DFT results

Q: What does the study of doping limits (r2SCAN, against HSE06's band edges) give for SrSnS3 (space group Pnma)?
A: The E_CBM − E_pin for n-type doping is -0.23 eV and the VBM-referenced Fermi energy at the hole-doping limit is 0.35 eV.

Q: What does the study of doping limits (r2SCAN, against HSE06's band edges) give for CdIn2SnAs4 (space group I-42m)?
A: The E_CBM − E_pin for n-type doping is -0.68 eV and the VBM-referenced Fermi energy at the hole-doping limit is 0.20 eV.

Q: What does DFT-HSE06 give for InPF6 (space group R-3m)?
A: The calculated min. direct gap is 6.01 eV and the calculated band gap including spin-orbit coupling is 5.66 eV.

Task: estimate the DFT (LDA) result for Ti10Ge3As3 (space group P-62m).
Answer: E_f -0.88 eV per atom

Task: estimate the DFT-r2SCAN result for Ni3Sn-type LaAl3.
Answer: magnetization M 0.00 μB/atom

Task: estimate the DFT-r2SCAN result for Nb2C (space group P-3m1).
Answer: E_f -0.58 eV per atom
Experimentally, Nb2C (phase not stated) has a formation enthalpy of -45.4 kcal/mol (298 K).

Q: What does DFT-r2SCAN give for a (041)-oriented surface of Nb5Ru (space group Cmmm)?
A: The specific surface energy is 2.66 J m-2.

Q: What does r2SCAN+rVV10 give for CuSbS3 (space group P2_1/c)?
A: The E_f is -0.13 eV per atom.

Task: estimate the DFT-r2SCAN result for GdTeI (space group Pmmn).
Answer: magnetization M 0.00 μB/atom

Task: estimate the r2SCAN, against HSE06's band edges result for interstitial N (N_i) in ordered Ga0.25Al1.75O3 (space group R-3).
Answer: donor ionization energy ΔED from the conduction band edge 4.83 eV, acceptor ionisation energy (EA − EV) 3.84 eV and depth of the defect's deepest level from the nearer band edge 3.56 eV

Q: What does DFT-r2SCAN give for a dilute Bi impurity in YZrN2 (space group R-3m)?
A: The dissolution energy of bismuth is 4.16 eV, the solution energy of Bi at the solubility limit is 4.16 eV and the lattice volume change per dissolved bismuth atom is 4.4 Å^3.

Q: What does RPBE give for a (100)-oriented surface of Fe3PtN (space group Pm-3m)?
A: The E_ads(H) from RPBE is -0.38 eV, the E_ads(N) from RPBE is 0.20 eV and the ΔE_H* − ΔE_N* (RPBE) is -0.577 eV.

Q: What does DFT-r2SCAN give for SrAg5 (space group P6/mmm)?
A: The ρ_calc is 8.02 g/cm3, the E_hull (compound itself excluded from the hull) is -25 meV/atom, the E_coh is 2.87 eV per atom and the Fermi-level density of states is 0.38 per eV per atom.
Experiment gives SrAg5 (P6/mmm) a density of 8.16 g/cm³ (hexagonal).

Q: What does DFT-r2SCAN give for Mg2NiIr5B2 (space group P4/mbm)?
A: The atomic volume is 12.6 Å³ per atom.

Q: What does DFT-r2SCAN give for RbLuZnSe3 (space group Cmcm)?
A: The atomic volume is 28.0 Å³ per atom.

Task: estimate the DFT-r2SCAN result for BiAl2S4 (space group P4/nnc).
Answer: ρ_calc 3.75 g/cm3, E_hull (compound itself excluded from the hull) -41 meV/atom and E_coh 4.07 eV per atom

Q: What does DFT-r2SCAN give for a (112)-oriented surface of DyRh2P2 (space group P4/nmm)?
A: The E_vac − EF is 4.30 eV.

Task: estimate the rev-vdW-DF2 result for DySbTe3 (space group P2/m).
Answer: ρ_calc 6.58 g/cm3

Q: What does DFT-r2SCAN give for PtTl (space group P6/mmm)?
A: The magnetization M is 0.00 μB/atom.

Q: What does DFT-r2SCAN give for a neutral Ba monovacancy (V_Ba) in Ba2Ag12In7 (space group P-6)?
A: The total magnetic moment difference (cell with one vacancy minus perfect cell) is 0.00 μB.

Task: estimate the DFT-r2SCAN result for interstitial P (P_i) in Zr3RuO (space group Cmcm) (remark: with one O atom pushed out of its site, with the framework broken).
Answer: binding energy (BE) of one additional P atom 0.41 eV

Task: estimate the DFT-r2SCAN result for Lu3Fe7Co2 (space group R-3m).
Answer: bulk elastic modulus 124 GPa

Task: estimate the DFT-r2SCAN result for O3-LiMoO2.
Answer: atomic volume 8.9 Å³ per atom

Q: What does RPBE give for a (111)-oriented surface of Y2CuSi3 (space group Fmmm) (remark: on (111), next to Si and Y)?
A: The Ea(N2(g) dissociative adsorption, RPBE) is 1.42 eV.